Simulation summary

When C9H10As2 (No. 4) is calculated with HSE06+D3 (remark: doubtful), the mean electron effective mass is 3.02 m_e.
When CaAgTeI (R-3m) is calculated with HSE06+D3, the mean electron effective mass is 0.27 m_e.
We ran DFT (r2SCAN) on SbAsTe3 (No. 11) (remark: doubtful) and found that its mean electron effective mass is 0.11 m_e.
When ZrMgTe2 (No. 194) is calculated with DFT (r2SCAN), the mean electron effective mass is 0.64 m_e.
We ran r²SCAN-L on Al2BaB2O7 (No. 63) and found that its mean electron effective mass is 0.47 m_e.
When InGa4N5 (Cm) is calculated with DFT-PBEsol, the mean electron effective mass is 0.12 m_e.
We ran rev-vdW-DF2 on Se2S (No. 4) ((001) biaxial strain, ε∥ = -3.6%, ε⊥ = 0) (remark: doubtful: it relaxed to a cell whose proportions differ from the given one's by over 8%) and found that its mean electron effective mass is 0.30 m_e.
We ran revTPSS on MgHgSe2 (R3m) and found that its mean electron effective mass is 0.05 m_e.